DFT results

Crystal & Space group & Case & Theory & Remark & Isotropic ²⁷Al hyperfine coupling a [MHz] & Axial ²⁷Al hyperfine coupling b (A∥ = a + 2b) [MHz] \\
\hline
wurtzite AlN & P63mc & Cr on Al's site, charge 0, spin 3/2, about Cs symmetry, nucleus: Al with 4 N at 1.89 to 1.90 Å, 3.13 Å from the atom with the most spin & r2SCAN on HSE06 geometries & the isotropic part lacks core polarization & 4.71 & 0.68 \\
alpha-Al2O3 & R-3c & Hg on Al's site, charge +1, spin 1, about C3 symmetry, nucleus: Al with 6 O at 1.84 to 1.98 Å, 3.27 Å from the atom with the most spin, mean of 3 alike & HSE06 & the isotropic part lacks core polarization & -3.41 & 0.35 \\